Simulation summary

Q: What does DFT-r2SCAN give for YNi4Ga (space group Cmmm, no. 65) (on the lattice of YNi4Si)?
A: The ⟨dNN⟩ is 2.437 Å and the mean distance between the gallium site and the 8 closest atoms is 2.387 Å.

Task: estimate the DFT-PBEsol result for YCuGe (space group P63mc, no. 186) (on the lattice of YAuGe).
Answer: ⟨dNN⟩ 2.718 Å and mean distance between the copper site and the 3 closest atoms 2.593 Å

Q: What does DFT-r2SCAN give for ScAlSi (space group I4/mmm, no. 139) (on the lattice of ScAlGe)?
A: The ⟨dNN⟩ is 2.727 Å and the mean distance between the silicon site and the 9 closest atoms is 2.765 Å.

Q: What does DFT-PBEsol give for K2LiIrCl6 (space group I4/m) (on the lattice of Rb2LiIrCl6)?
A: The ⟨dNN⟩ is 2.538 Å and the mean distance between the potassium site and the 12 closest atoms is 3.480 Å.

Q: What does DFT-r2SCAN give for La3Tl3S3TeSe2 (space group Cm) (+5.4% shear strain between [100] and [010])?
A: The ⟨dNN⟩ is 3.017 Å, the min. S–1NN distance is 2.850 Å and the longest S bond length in the first coordination shell is 2.921 Å.

Q: What does r2SCAN+rVV10 give for NbMnTe4 (space group P2/m) (on the lattice of IrMnTe4)?
A: The ⟨dNN⟩ is 2.729 Å and the mean distance between the niobium site and the 6 closest atoms is 2.780 Å.

Q: What does DFT-r2SCAN give for ordered ZnS0.4Se0.6 (space group Imm2, no. 44) (+2.4% uniaxial strain along [010], other dimensions held)?
A: The ⟨dNN⟩ is 2.390 Å, the min. S–1NN distance is 2.359 Å and the longest S bond length in the first coordination shell is 2.374 Å.

Q: What does DFT-r2SCAN give for InGaZnO4 (space group R3m, no. 160) (-3% biaxial strain in the (0001) plane, other dimensions held)?
A: The ⟨dNN⟩ is 1.947 Å, the min. Zn–1NN distance is 1.933 Å and the longest Zn bond length in the first coordination shell is 1.952 Å.

Task: estimate the DFT-r2SCAN result for Ag3CuIn2 (space group Pm, no. 6) (+1.5% shear strain between [001] and [010]).
Answer: ⟨dNN⟩ 2.846 Å, min. Ag–1NN distance 2.828 Å and longest Ag bond length in the first coordination shell 3.112 Å

Q: What does DFT-r2SCAN give for MgLaY (space group I4mm, no. 107) (+2.25% shear strain between [110] and [001])?
A: The ⟨dNN⟩ is 3.355 Å, the min. Mg–1NN distance is 3.239 Å and the longest Mg bond length in the first coordination shell is 4.002 Å.

Q: What does DFT-r2SCAN give for MnIn (space group P6/mmm, no. 191) (+2% uniaxial strain along [11-20], other dimensions held)?
A: The ⟨dNN⟩ is 2.832 Å, the min. In–1NN distance is 2.818 Å and the longest In bond length in the first coordination shell is 3.272 Å.

Q: What does DFT-r2SCAN give for MnAl (space group Pm-3m) (+2% biaxial strain in the (111) plane, other dimensions held)?
A: The ⟨dNN⟩ is 2.630 Å, the min. Al–1NN distance is 2.630 Å and the longest Al bond length in the first coordination shell is 2.677 Å.

Q: What does DFT-r2SCAN give for K2NaH2F (space group Cm) (+2.4% biaxial strain in the (001) plane, other dimensions held)?
A: The ⟨dNN⟩ is 2.563 Å, the min. K–1NN distance is 2.589 Å and the longest K bond length in the first coordination shell is 2.888 Å.

Task: estimate the DFT-r2SCAN result for Ni2Ge (space group P63/mmc, no. 194) (+1% biaxial strain in the (11-20) plane, other dimensions held).
Answer: ⟨dNN⟩ 2.385 Å, min. Ge–1NN distance 2.307 Å and longest Ge bond length in the first coordination shell 2.658 Å

Task: estimate the DFT-r2SCAN result for ordered Sn0.5Ge0.4Si0.1 (space group Imm2, no. 44) (+0.75% shear strain between [001] and [100]).
Answer: ⟨dNN⟩ 2.614 Å, min. Sn–1NN distance 2.642 Å and longest Sn bond length in the first coordination shell 2.782 Å

Q: What does DFT-r2SCAN give for Zn2SnGeN4 (space group I-4, no. 82) (+1% uniaxial strain along [001], other dimensions held)?
A: The ⟨dNN⟩ is 1.944 Å, the min. Zn–1NN distance is 2.043 Å and the longest Zn bond length in the first coordination shell is 2.065 Å.